LiAuAs (F4̄3m, cubic)
functional: r²SCAN, for the best-conducting or the mean polarisation
lowest plasmon resonance energy (max-conductivity or avg. polarization): 14.48 eV

Y2B3C2 (Cmmm)
functional: r²SCAN+rVV10, for the best-conducting or the mean polarisation
remark: above a zero of ε1 at 2.00 eV that is too damped to count
lowest plasmon resonance energy (max-conductivity or avg. polarization): 15.91 eV

CaPtN (Amm2, orthorhombic)
functional: r²SCAN+rVV10, for the best-conducting or the mean polarisation
lowest plasmon resonance energy (max-conductivity or avg. polarization): 4.04 eV

Y2RuGe2 (C2/m), wavelength: 633, thickness: 10
functional: r²SCAN, for the best-conducting or the mean polarisation
remark: above a zero of ε1 at 0.39 eV that is too damped to count
lowest plasmon resonance energy (max-conductivity or avg. polarization): 16.41 eV

Sc2AlSi3 (Amm2), wavelength: 633, thickness: 10
functional: PBEsol, for the best-conducting or the mean polarisation
lowest plasmon resonance energy (max-conductivity or avg. polarization): 16.41 eV

LaCl (P6₃/mmc, hexagonal), wavelength: 633, thickness: 10
functional: r²SCAN+rVV10, for the best-conducting or the mean polarisation
lowest plasmon resonance energy (max-conductivity or avg. polarization): 5.30 eV

Ba₅Au₄Te₃ (P3̄m1, trigonal)
functional: r²SCAN+rVV10, for the best-conducting or the mean polarisation
lowest plasmon resonance energy (max-conductivity or avg. polarization): 0.96 eV

Ba₂Bi (I4/mmm, tetragonal)
functional: r²SCAN+rVV10, for the best-conducting or the mean polarisation
lowest plasmon resonance energy (max-conductivity or avg. polarization): 8.97 eV

BaCu₂In (R3̄m, rhombohedral), wavelength: 555, thickness: 10
functional: PBEsol, for the best-conducting or the mean polarisation
remark: above a zero of ε1 at 2.84 eV that is too damped to count
lowest plasmon resonance energy (max-conductivity or avg. polarization): 9.57 eV

Li3Sr2Al (P63/mmc), wavelength: 300, thickness: 10
functional: PBE, for the best-conducting or the mean polarisation
lowest plasmon resonance energy (max-conductivity or avg. polarization): 8.80 eV

RbCuTe₂ (P4/nmm, tetragonal)
functional: r²SCAN+rVV10, for the best-conducting or the mean polarisation
lowest plasmon resonance energy (max-conductivity or avg. polarization): 2.70 eV

TlPbO₃ (R3c, rhombohedral)
functional: r²SCAN, for the best-conducting or the mean polarisation
lowest plasmon resonance energy (max-conductivity or avg. polarization): 1.03 eV

Li₂SrCd₂ (I4/mmm, tetragonal), wavelength: 230, thickness: 10
functional: r²SCAN+rVV10, for the best-conducting or the mean polarisation
lowest plasmon resonance energy (max-conductivity or avg. polarization): 7.13 eV

Pd₂Sb₂S₅ (P3̄m1, trigonal)
functional: r²SCAN, for the best-conducting or the mean polarisation
lowest plasmon resonance energy (max-conductivity or avg. polarization): 8.88 eV

MgCu2-type BaRh₂
functional: r²SCAN, for the best-conducting or the mean polarisation
lowest plasmon resonance energy (max-conductivity or avg. polarization): 8.86 eV

Mg₅Hg₃Ga₂ (P4/mmm, tetragonal)
functional: r²SCAN, for the best-conducting or the mean polarisation
lowest plasmon resonance energy (max-conductivity or avg. polarization): 11.59 eV

SrIr₂As₂ (I4/mmm, tetragonal), wavelength: 633, thickness: 10
functional: r²SCAN, for the best-conducting or the mean polarisation
remark: above a zero of ε1 at 2.20 eV that is too damped to count
lowest plasmon resonance energy (max-conductivity or avg. polarization): 8.17 eV

InTa₂Se₄ (Imm2, orthorhombic)
functional: r²SCAN+rVV10, for the best-conducting or the mean polarisation
remark: above a zero of ε1 at 0.84 eV that is too damped to count
lowest plasmon resonance energy (max-conductivity or avg. polarization): 19.37 eV

Pt2GaAl3 (Immm)
functional: r²SCAN+rVV10, for the best-conducting or the mean polarisation
remark: above a zero of ε1 at 2.38 eV that is too damped to count
lowest plasmon resonance energy (max-conductivity or avg. polarization): 17.18 eV

AuSb₇Te (P3m1, trigonal)
functional: r²SCAN, for the best-conducting or the mean polarisation
lowest plasmon resonance energy (max-conductivity or avg. polarization): 16.02 eV

PdCu4Al2 (R-3m), wavelength: 800, thickness: 10
functional: PBEsol, for the best-conducting or the mean polarisation
remark: above a zero of ε1 at 2.45 eV that is too damped to count
lowest plasmon resonance energy (max-conductivity or avg. polarization): 15.53 eV

HfMoSi (F4̄3m, cubic), wavelength: 633, thickness: 10
functional: PBE, for the best-conducting or the mean polarisation
lowest plasmon resonance energy (max-conductivity or avg. polarization): 14.94 eV

HgNbS₂ (Pmc2₁, orthorhombic)
functional: r²SCAN+rVV10, for the best-conducting or the mean polarisation
lowest plasmon resonance energy (max-conductivity or avg. polarization): 1.90 eV

Mg₈PdHg (P4/mmm, tetragonal)
functional: r²SCAN, for the best-conducting or the mean polarisation
lowest plasmon resonance energy (max-conductivity or avg. polarization): 10.71 eV